r2SCAN+rVV10 with HSE06 band edges gives the Pnma YScO3(110)/R-3m MgB9N(0001) heterojunction a valence band offset of YScO3 with respect to MgB9N of -2.20 eV and a conduction band offset of YScO3 with respect to MgB9N of 1.75 eV.
r2SCAN+rVV10 predicts that the P6_3/mmc LiO(0001)/Pnma BaCO3(001) interface has a work of separation of 1.36 J/m2, a shortest nearest-neighbor distance across the interface of 1.77 Å and a dipole potential step across the interface of 0.0347 eV.
r2SCAN+rVV10 with HSE06 band edges gives Pm-3m HfRu(100) on P42/mmc PtS(101) (remark: this method failed a lab check: a barrier's change between two metals on one substrate) an electron Schottky barrier of 0.787 eV and a hole Schottky barrier of 0.780 eV.
r2SCAN+rVV10 with HSE06 band edges predicts that Au(001) on HfO2(110) (polar orthorhombic hafnia structure) has an electron Schottky barrier of 3.31 eV. Measurements on Au on HfO2 find a Schottky barrier for electrons of 3.7 eV (ALD film on (100) Si, internal photoemission).
r2SCAN+rVV10 gives the P6/mmm YB2(11-20)/P4/nmm BiOF(001) interface (remark: this method failed a lab check: work of separation) a work of separation of 1.22 J/m2.
r2SCAN+rVV10 predicts that P21/m Nb2Se3(10-1) on Fm-3m TbN(100) (remark: this method failed a lab check: work of separation) has a work of separation of 0.889 J/m2.
r2SCAN+rVV10 with HSE06 band edges predicts that the P3_221 SiO2(01-11)/Fm-3m NaBr(110) heterojunction has a valence band offset of SiO2 with respect to NaBr of -1.64 eV and a conduction band offset of SiO2 with respect to NaBr of 0.884 eV.
r2SCAN with HSE06 band edges predicts that a film of Sc on GaSb(110) (remark: this method failed a lab check: a barrier's change between two contacts on one III–V crystal; this method failed a lab check: a barrier's change between two nitrides or other such compounds on Si or Ge) has an electron Schottky barrier of 0.293 eV and a hole Schottky barrier of 0.244 eV.
HSE06 with r2SCAN's spin-orbit shift predicts that a GaGeTe/SnS van der Waals heterostructure has a theoretical bandgap of SnS of 2.13 eV and a theoretical bandgap of GaGeTe of 1.58 eV.
r2SCAN+rVV10 gives the 1L MoTe2/Ta(100) interface (remark: the sheet didn't stay whole) a work of separation without relaxation of 1.97 J/m2, an interlayer distance of 2.55 Å, a work function Φ of the contact of 3.94 eV and a VL shift on addition of the two-dimensional layer of 0.307 eV.
r2SCAN+rVV10 predicts that P63mc ZnS(10-10) [4H polytype] on P-3m1 Tm2O2S(0001) has a work of separation of 0.957 J/m2, a shortest nearest-neighbor distance across the interface of 2.01 Å and a dipole potential step across the interface of 1.19 eV.
r2SCAN with HSE06 band edges gives a film of TiAl on AlSb(001) (remark: this method failed a lab check: a barrier's change between two contacts on one III–V crystal; this method failed a lab check: a barrier's change between two nitrides or other such compounds on Si or Ge) an electron Schottky barrier of 0.988 eV and a hole Schottky barrier of 0.583 eV.
r2SCAN+rVV10 predicts that an InOCl/PtTe2 van der Waals heterostructure has an interface binding energy of 10.6 meV/Å^2, an interlayer distance of 3.54 Å and an interlayer dipole step of 0.0896 eV.
r2SCAN predicts that the (211) facet of iron disilicide (FeSi2) (Cmce, orthorhombic) (treated as non-magnetic) has a surface energy of 2.2 J/m2.
HSE06 with r2SCAN's spin-orbit shift predicts that MgAl2Se4 on BiITe has a theoretical bandgap of BiITe of 1.17 eV and a theoretical bandgap of MgAl2Se4 of 2.10 eV.
r2SCAN+rVV10 with HSE06 band edges gives P21/m ZrTe3(10-1) on Pnma NaMgF3(010) (remark: this method failed a lab check: a barrier's change between two metals on one substrate) an electron Schottky barrier of 4.63 eV and a hole Schottky barrier of 4.98 eV.
r2SCAN+rVV10 gives the I4/mcm Ir3Si(110)/Cmc2_1 ZrGeTe4(010) interface (remark: this method failed a lab check: work of separation) a work of separation of 2.70 J/m2.
r2SCAN+rVV10 predicts that Fm-3m Ac(100) on I-42m Cu2CdGeTe4(001) (remark: this method failed a lab check: work of separation) has a work of separation of 2.66 J/m2.
r2SCAN+rVV10 with HSE06 band edges predicts that the Fm-3m Xe(100)/I4/mmm Ca4Bi2O(001) heterojunction has a valence band offset of Xe with respect to Ca4Bi2O of -4.76 eV and a conduction band offset of Xe with respect to Ca4Bi2O of 1.29 eV.
r2SCAN+rVV10 with HSE06 band edges predicts that P6_3/mmc Nb2AlC(0001) deposited on P-4m2 Ga2AsP(112) [zincblende (110)] (remark: this method failed a lab check: a barrier's change between two metals on one substrate) has an electron Schottky barrier of 0.848 eV and a hole Schottky barrier of 0.912 eV.
HSE06 with spin–orbit coupling gives GaAs/GaAs0.3125P0.6875 on GaAs(001) a conduction band offset of GaAs0.3125P0.6875 with respect to GaAs of 0.176 eV, a valence band offset of GaAs with respect to GaAs0.3125P0.6875 of 0.176 eV, a theoretical bandgap of GaAs of 1.30 eV and a theoretical bandgap of GaAs0.3125P0.6875 of 1.66 eV.
r2SCAN predicts that a film of ZrN on InP(001) has an interfacial energy of 1.30 J/m2.
HSE06 with spin–orbit coupling gives an In0.75Al0.25As0.3125P0.125Sb0.5625/Hg0.3125Mg0.6875S0.0625Se0.125Te0.8125 heterostructure grown on MgSe0.1875Te0.8125(110) (remark: this method failed a lab check: barrier for electrons) a conduction band offset of Hg0.3125Mg0.6875S0.0625Se0.125Te0.8125 with respect to In0.75Al0.25As0.3125P0.125Sb0.5625 of 0.498 eV.
r2SCAN predicts that Li2Pd5P3 (Cmc21) has a magnetic moment of 0.0 μ_B/atom.